Computed values

PBE0-D3(BJ)//ωB97X-D3(BJ) run on the gas-phase dissociative ionization e⁻ + MeOCH2CH2OMe → CH3OCH2CH2O + CH3⁺ + 2 e⁻, parent molecule: 1,2-dimethoxyethane finished: thermochemical onset at 0 K = 13.32 eV
B2GP-PLYP-D3(BJ)//ωB97X-D3(BJ) run on Cl⁻ + MoCl2Br⁺ ion-pair channel of gas-phase MoCl3Br under electron impact (remark: not checked against measurements) finished: thermochemical onset at 0 K = 8.73 eV
r2SCAN-D4//ωB97X-D3(BJ) run on the gas-phase dissociative electron attachment e⁻ + CH2CHO → C2H3 + O⁻, parent molecule: vinoxy radical (remark: not checked against measurements) finished: thermochemical onset at 0 K = 4.06 eV
B2GP-PLYP-D3(BJ)//ωB97X-D3(BJ) run on gas-phase ion-pair formation e⁻ + Sn(tBu)(NMe2) → Sn(tBu)⁺ + NMe2⁻ + e⁻ (remark: not checked against measurements) finished: thermochemical onset at 0 K = 8.74 eV